{"compound": "amorphous InGaZnO4 of low density (5.53 g/cm³)", "system": "In atom (bonded to 5 O; 3.20 Å from the defect) at interstitial H (charge -1; as H on metal; nearest metals Ga at 1.6 Å, Zn at 2.0 Å, Ga at 2.6 Å, Zn at 3.1 Å and In at 3.2 Å)", "method": "HSE06 on r2SCAN geometries", "remark": "such values missed their lab check, which had only other elements; a learned potential made the glass; usually not the lowest form at this charge", "¹¹⁵In nuclear quadrupole coupling constant (C_Q) [MHz]": -226}